DFT results

| Compound | Case | Method | Remark | Quadrupole coupling C_Q of ¹⁷O [MHz] | Field-gradient asymmetry η |
|---|---|---|---|---|---|
| amorphous InGaZnO4 quenched at 3 K/ps | O atom (neighbours In at 2.07 Å (which has 5 O), In at 2.11 Å (5 O), In at 2.15 Å (6 O); 2.51 Å from the defect) at an O vacancy holding one H (charge -1; as H on metal; the missing O was bonded to 1 In, 1 Ga and 2 Zn; nearest metals Ga at 1.7 Å, Zn at 1.9 Å, In at 2.4 Å, Zn at 2.5 Å and Ga at 3.5 Å) | HSE06 on r²SCAN geometries | such values missed their lab check; a learned potential made the glass; it may ionize in a larger cell; metals trap two of the electrons, and in HSE06 such forms are almost never as stable as charge +1 | 6.46 | 0.19 |